formula  system  functional  remark  result
Ta(110) (clean surface)  surface Ta atom (bonded to 10 Ta, and to 2 C and Mo of the adsorbate; 0.1 Å above the adsorbate-free surface's top heavy atom) beside the adsorbed product of the step Mo(CO)6 → Mo(CO)5* + CO*, coverage 0.81 per nm²  PBEsol ΔSCF on r2SCAN+rVV10 geometries  its lab check passed, but had no case like this; the product may have lower forms  E_B(Ta 4f7/2) (E_F = 0, calibrated to one experimental line) 22.27 eV; tantalum 4f7/2 core-electron binding energy shift (ΔCEBE) from the same level in the substrate 0.70 eV
bare θ-TaN(0001), ending in Ta  surface Ta atom (bonded to 3 N, and to Cl of the adsorbate; level with the adsorbate-free surface's top heavy atom; one of 6 alike) beside reacted MoCl5 (split into Cl2Mo (on Ta) and 3 × Cl (on Ta)), coverage 1.12 per nm²  PBEsol ΔSCF on r2SCAN+rVV10 geometries  its lab check passed, but had no case like this; the surface is metastable, as it has a lower form; its calibration, in a metal, may not carry over; other products may be lower  E_B(Ta 4f7/2) (E_F = 0, calibrated to one experimental line) 22.86 eV